When ScZn (Pnma) is calculated with r²SCAN, the Sc 3d partial density of states at the Fermi level per eV per Sc atom is 1.29 and the Zn 3d partial density of states at the Fermi level per eV per Zn atom is 0.024.

We ran r²SCAN on NiPt2 (I4/mmm) and found that its R(450 nm) is 67 %, its R(550 nm) is 70 %, its R(633 nm) is 71 % and its R(650 nm) is 71 %.

When Ca4ScTe5 (I4/mmm) is calculated with r2SCAN+rVV10 (remark: metallic, and in good metals electrons carry most of the heat), the Pugh's ratio B/G is 1.54, the longitudinal elastic wave velocity (vl) is 4.29 km s⁻¹, the transverse sound velocity is 2.53 km s⁻¹, the vm is 2.81 km s⁻¹, the characteristic Debye temperature Θ is 268 K and the minimum phonon thermal conductivity is 0.54 W m⁻¹ K⁻¹.

We ran r2SCAN+U on TlVCl2F (P4/mmm) and found that its per-atom electron population of the occupied Tl(6s) states is 1.9, its centroid of the occupied Tl 6s PDOS (E_VBM = 0) is -4.59 eV, its per-atom electron population of the occupied Tl(6p) states is 0.6, its centroid of the occupied Tl 6p PDOS (E_VBM = 0) is -4.42 eV, its per-atom electron population of the occupied V(3d) states is 3.5 and its centroid of the occupied V 3d PDOS (E_VBM = 0) is -0.91 eV.

We ran r²SCAN on Sc6RhAl2 (P-62m) and found that its electronic DOS at the Fermi energy is 0.76 per eV per atom.

We ran r2SCAN+rVV10 on Na3CrPu2Te6 (C2/m) and found that its magnetic polarization J is 0.42 T.

When Y3PtSi3 (C2/m) is calculated with r²SCAN, the average QTAIM atomic volume of Y is 16.0 Å³, the average QTAIM atomic volume of Pt is 25.3 Å³ and the average QTAIM atomic volume of Si is 23.3 Å³.

When Rb2PdBr3F (Amm2) is calculated with r2SCAN + spin-orbit coupling, the valence-band spin splitting Δv is 12 meV, the linear-in-k valence-band spin-splitting parameter is 0.11 eV Å and the spin splitting of the conduction band is 0.00 meV.

We ran r²SCAN on Ir2CuB2 (I4/mmm) and found that its principal component of the electric field gradient at the copper site is 1.39 ×10²¹ V/m², its Cu-site field-gradient asymmetry parameter is 0.00, its abs(CQ) for Cu is 7.41 MHz, its Cu NQR frequency ν_NQR (highest line) is 3.70 MHz, its principal component of the electric field gradient at the boron site is -1.31 ×10²¹ V/m² and its B-site field-gradient asymmetry parameter is 0.00.

When SrCr3O(PO4)3 (P21/m) is calculated with r2SCAN+U, the theoretical Eg^dir is 1.33 eV.

When RuRh5 (P4/mmm) is calculated with r²SCAN, the imaginary part of the dielectric constant due to interband transitions at 3 eV is 18 and the imaginary part of the dielectric constant due to interband transitions at 5 eV is 3.9.

When Co5Ga (C2/m) is calculated with r²SCAN (remark: metallic, and in good metals electrons carry most of the heat), the electronic thermal conductivity at 300 K from the Wiedemann–Franz law (PBEsol) is 110 W m⁻¹ K⁻¹, the Pugh's ratio B/G is 2.56, the longitudinal elastic wave velocity (vl) is 5.66 km s⁻¹, the transverse sound velocity is 2.87 km s⁻¹, the vm is 3.22 km s⁻¹, the characteristic Debye temperature Θ is 427 K and the minimum phonon thermal conductivity is 1.3 W m⁻¹ K⁻¹.

We ran HSE on MoTeS (P63mc) and found that its theoretical Eg^dir is 1.79 eV, its theoretical Eg (with SOC) is 0.92 eV and its theoretical smallest direct gap including spin–orbit coupling (SOC) is 1.66 eV.

We ran r²SCAN on MnCu4 (I4/m) and found that its local magnetic moment on Mn is 3.83 μB and its local magnetic moment on Cu is 0.05 μB.

We ran r²SCAN on Sc8RhPd2 (C2/m) and found that its ratio of absorption cross-section to particle volume for a small sphere suspended in water at wavelengths of 400 to 700 nm is 19 μm²/μm³ and its ratio of absorption cross-section to particle volume for a small sphere suspended in water at wavelengths of 700 to 1350 nm is 5.8 μm²/μm³.

When La3PSe2 (Immm) is calculated with r2SCAN+rVV10, the cell volume per atom is 27.9 Å^3/atom.

When CsAg2Br2Cl (Cmcm) is calculated with r2SCAN+rVV10, the m*h,b is 3.8 mₑ, the mh* (∥ a) is 3.9 mₑ and the mh* (∥ c) is 6.9 mₑ.

We ran r2SCAN + spin-orbit coupling on InAlSe2 (P-1) and found that its SOC-corrected r2SCAN band gap is 0.84 eV.

We ran r2SCAN+rVV10 on Pt3GaO8 (R-3m) and found that its unscreened Drude plasma energy is 0.98 eV, its lowest principal unscreened plasma frequency is 0.53 eV, its ħω of the lowest plasmon is 9.52 eV, its solar absorptivity of the opaque material is 80 %, its luminous transmittance of a 10 nm thick film is 84 % and its width of the photon-energy range with hyperbolic dispersion is 0.00 eV.

When K2CaZr(C2O4)4·8H2O (I-4) is calculated with r2SCAN+rVV10, the shortest H–O distance is 0.97 Å, the shortest C–O distance is 1.23 Å, the shortest Zr–O distance is 2.19 Å, the shortest Ca–O distance is 2.39 Å and the shortest K–O distance is 2.70 Å.

When Cu3Mo2O8(OH)2 (P-1) is calculated with r2SCAN+U, the formation energy from the elements is -1.40 eV per atom.

We ran r2SCAN+rVV10 on Rb3Ce3MgS8 (R-3m) and found that its formation energy from the elements is -1.89 eV per atom.

When Sc5In2 (R-3m) is calculated with r²SCAN, the principal component of the electric field gradient at the indium site is 1.11 ×10²¹ V/m², the In-site field-gradient asymmetry parameter is 0.00, the abs(CQ) for In is 20.7 MHz and the In NQR frequency ν_NQR (highest line) is 3.45 MHz.

When Pd3PtIn2 (Cmmm) is calculated with r²SCAN, the shear elastic modulus is 44.6 GPa, the E is 122 GPa, the Poisson's coefficient ν is 0.37, the density is 12.4 g/cm³, the bulk modulus of elasticity is 156 GPa and the universal anisotropic index is 0.99.